* interstitial H in amorphous SnO2, mean over samples, Fermi level at the conduction band minimum, against ½H2: HSE06 (remark: a learned potential made the glass; the activation energy is too high, to judge by measurements on In-Ga-Zn oxides) lowest formation energy plus long-range migration barrier (charge +1) -0.55 eV
* H interstitial in amorphous In-Al-Zn-O (In:Al:Zn = 3:1:2), N = 154 atoms, sample 3, EF − E_CBM = 0, with respect to ½H2: r2SCAN (remark: a learned potential made the glass; the activation energy is too high, to judge by measurements on In-Ga-Zn oxides) lowest formation energy plus long-range migration barrier (charge +1) 0.08 eV
* H interstitial in amorphous In-Ga-Zn-O (In:Ga:Zn = 5:1:3), N = 168 atoms, sample 1, EF − E_CBM = 0, with respect to ½H2: HISS (remark: a learned potential made the glass; the activation energy is too high, to judge by measurements) lowest formation energy plus long-range migration barrier (charge +1) 0.18 eV
* H interstitial in amorphous In-Ga-Zn-O (In:Ga:Zn = 5:1:6), N = 162 atoms, sample 6, EF − E_CBM = 0, with respect to ½H2: r2SCAN (remark: a learned potential made the glass; the activation energy is too high, to judge by measurements) lowest formation energy plus long-range migration barrier (charge +1) -0.19 eV
* interstitial H in amorphous In2O3 (in cells of 150 atoms), N = 150 atoms, sample 1, EF − E_CBM = 0, with respect to ½H2: DD-PBE0 (remark: a learned potential made the glass; the activation energy is too high, to judge by measurements on In-Ga-Zn oxides) lowest formation energy plus long-range migration barrier (charge +1) -0.21 eV
* interstitial H in amorphous In-Sn oxide (In:Sn = 9:1), 153-atom sample no. 4, Fermi level at the conduction band minimum, against ½H2: HISS (remark: a learned potential made the glass; the activation energy is too high, to judge by measurements on In-Ga-Zn oxides) lowest formation energy plus long-range migration barrier (charge +1) 0.08 eV
* H interstitial in amorphous In-Ge-O (In:Ge = 5:1), N = 155 atoms, sample 2, EF − E_CBM = 0, with respect to ½H2: HISS (remark: a learned potential made the glass; the activation energy is too high, to judge by measurements on In-Ga-Zn oxides; corrected for the glass's own relaxation) lowest formation energy plus long-range migration barrier (charge +1) -0.05 eV
* H interstitial in amorphous In-Ga-Zn-O (In:Ga:Zn = 2:1:1), N = 171 atoms, sample 4, EF − E_CBM = 0, with respect to ½H2: HISS (remark: a learned potential made the glass; the activation energy is too high, to judge by measurements) lowest formation energy plus long-range migration barrier (charge +1) 0.43 eV
* interstitial H in amorphous In-Sn oxide (In:Sn = 5:1), 155-atom sample no. 1, Fermi level at the conduction band minimum, against ½H2: r2SCAN (remark: a learned potential made the glass; the activation energy is too high, to judge by measurements on In-Ga-Zn oxides) lowest formation energy plus long-range migration barrier (charge +1) -0.63 eV
* H interstitial in amorphous In-Si-O (In:Si = 5:1), N = 155 atoms, sample 6, EF − E_CBM = 0, with respect to ½H2: HSE06 (remark: a learned potential made the glass; the activation energy is too high, to judge by measurements on In-Ga-Zn oxides) lowest formation energy plus long-range migration barrier (charge +1) 0.15 eV
* interstitial H in amorphous In-Zn oxide (In:Zn = 1:3), 153-atom sample no. 4, Fermi level at the conduction band minimum, against ½H2: HSE06 (remark: a learned potential made the glass; the activation energy is too high, to judge by measurements) lowest formation energy plus long-range migration barrier (charge +1) 0.14 eV
* H interstitial in amorphous In-Si-Zn-O (In:Si:Zn = 3:1:2), N = 145 atoms, sample 1, EF − E_CBM = 0, with respect to ½H2: HISS (remark: a learned potential made the glass; the activation energy is too high, to judge by measurements on In-Ga-Zn oxides) lowest formation energy plus long-range migration barrier (charge +1) 0.56 eV